DFT results

According to DFT-r2SCAN, HfZn3 (I4/mmm) (on the lattice of HfAl3) has a density of states within about 0.2 eV of the Fermi energy of 0.820 states/eV per atom, a Fermi-surface average of vF of 4.768 10⁵ m/s, a direction-averaged ωp of 6.222 eV, a Drude plasma frequency for light polarized in the basal plane of 6.004 eV, an ωp ∥ c of 6.637 eV and an orientation-averaged ρλ product of 7.782 10⁻¹⁶ Ω m².
According to DFT-PBEsol, AgScSe2 (P-3m1) has a reciprocal of the direction-averaged inverse hole effective mass of 0.233 m_e.